Simulation summary

Q: What does the study of adsorption in HSE06+D4 (starting from r²SCAN's structures) give for the (0001) surface of W3Re2C4 in #194?
A: The HSE06+D4 adsorption energy of hydrogen is -0.71 eV, the HSE06+D4 adsorption energy of chlorine is -2.24 eV and the E_ads(H) − E_ads(Cl) (HSE06+D4) is 1.53 eV.

Task: estimate the the study of adsorption in HSE06+D4 (starting from r²SCAN's structures) result for the (0001) surface of Cu11S9 in #160.
Answer: HSE06+D4 adsorption energy of hydrogen -0.02 eV

Q: What does the study of adsorption in HSE06+D4 (starting from r²SCAN+rVV10's structures) give for the (102) surface of ZnIn2GeP4 in #121 (slab: large)?
A: The HSE06+D4 adsorption energy of hydrogen is -0.39 eV.

Task: estimate the the study of adsorption in HSE06+D4 (starting from r²SCAN+rVV10's structures) result for the (001) surface of Rb3VSe4 in #62 (slab: large).
Answer: HSE06+D4 adsorption energy of hydrogen 0.00 eV

Q: What does the study of adsorption in HSE06+D4 (starting from r²SCAN's structures) give for the (11-21) surface of CrSi2-type TaGe2?
A: The HSE06+D4 adsorption energy of hydrogen is -0.41 eV, the HSE06+D4 adsorption energy of chlorine is -2.06 eV and the E_ads(H) − E_ads(Cl) (HSE06+D4) is 1.65 eV.

Task: estimate the the study of adsorption in HSE06+D4 (starting from r²SCAN+rVV10's structures) result for the (100) surface of Sr4Sb2S in #122 (slab: large) (remark: at this coverage).
Answer: HSE06+D4 adsorption energy of hydrogen 0.42 eV

Q: What does the study of adsorption in HSE06+D4 (starting from r²SCAN's structures) give for the (010) surface of MoAlB MAB phase in #63?
A: The HSE06+D4 adsorption energy of hydrogen is -0.76 eV.

Task: estimate the the study of adsorption in HSE06+D4 (starting from r²SCAN's structures) result for the (11-3) surface of Cu7Ge2 in #12.
Answer: HSE06+D4 adsorption energy of hydrogen -0.41 eV, HSE06+D4 adsorption energy of sulfur -1.23 eV and E_ads(H) − E_ads(S) (HSE06+D4) 0.82 eV

Q: What does the study of adsorption in HSE06+D4 (starting from r²SCAN's structures) give for the (0001) surface of TaPt12Sn3 in #166?
A: The HSE06+D4 adsorption energy of hydrogen is -1.00 eV, the HSE06+D4 adsorption energy of sulfur is -1.56 eV and the E_ads(H) − E_ads(S) (HSE06+D4) is 0.56 eV.

Task: estimate the the study of adsorption in HSE06+D4 (starting from r²SCAN's structures) result for the (0001) surface of Ni3In2Se in #166.
Answer: HSE06+D4 adsorption energy of hydrogen -0.69 eV, HSE06+D4 adsorption energy of sulfur -1.54 eV and E_ads(H) − E_ads(S) (HSE06+D4) 0.86 eV

Q: What does the study of adsorption in HSE06+D4 (starting from r²SCAN's structures) give for the (001) surface of Sc2Hf3C2N3 in #139?
A: The HSE06+D4 adsorption energy of hydrogen is 0.10 eV.

Q: What does the study of adsorption in HSE06+D4 (starting from r²SCAN's structures) give for the (001) surface of Ta8W7Au6 in #12?
A: The HSE06+D4 adsorption energy of hydrogen is -0.07 eV.

Q: What does the study of adsorption in HSE06+D4 (starting from r²SCAN's structures) give for the (001) surface of Cu5S3 in #12 (remark: on one of two sides that nearly tie)?
A: The HSE06+D4 adsorption energy of hydrogen is -0.40 eV.

Q: What does the study of adsorption in HSE06+D4 (starting from r²SCAN's structures) give for the (001) surface of Pt6Si2As in #139?
A: The HSE06+D4 adsorption energy of hydrogen is -0.56 eV, the HSE06+D4 adsorption energy of sulfur is -0.50 eV and the E_ads(H) − E_ads(S) (HSE06+D4) is -0.05 eV.

Task: estimate the the study of adsorption in HSE06+D4 (starting from r²SCAN's structures) result for the (110) surface of Ta3Al2C in #213.
Answer: HSE06+D4 adsorption energy of hydrogen -1.42 eV, HSE06+D4 adsorption energy of nitrogen -2.10 eV and E_ads(H) − E_ads(N) (HSE06+D4) 0.68 eV

Task: estimate the the study of adsorption in HSE06+D4 (starting from r²SCAN's structures) result for the (3-1-24) surface of Y13HfGe7Se7 in #146 (remark: on one of two sides that nearly tie).
Answer: HSE06+D4 adsorption energy of hydrogen -0.21 eV